DFT results

According to LDA on r2SCAN+rVV10 geometries, a short-circuited Al(111)/wurtzite Al0.67Sc0.33N(0001)/Al(111) capacitor (8 cation planes thick, ordered alloy with zigzag chains of the rarer cation, fcc Al strained to fit the film, abrupt single-domain model, with 1 N removed and 1 O added for each outermost cation at its top interface, polarized away from the top interface) (remark: not checked against measurements; an electrode reconstructed in the reference capacitor; includes any change in the interface's reconstruction) has an energy change from the stoichiometric interface (relative to N2 and O2 at 0 K, uncorrected) of -2.30 eV per N replaced.
According to spin-polarized r2SCAN+rVV10 on geometries relaxed without spin, a shorted capacitor of wurtzite Al0.67Sc0.33N (0001) between Pt(111) electrodes (8 cation planes thick, ordered alloy with zigzag chains of the rarer cation, fcc Pt strained to fit the film, abrupt single-domain model, with 1/3 N removed and 1/3 O added for each outermost cation at its top interface, polarized away from the top interface) (remark: not checked against measurements; includes any change in the interface's reconstruction) has an energy change from the stoichiometric interface (relative to N2 and O2 at 0 K, uncorrected) of -3.65 eV per N replaced.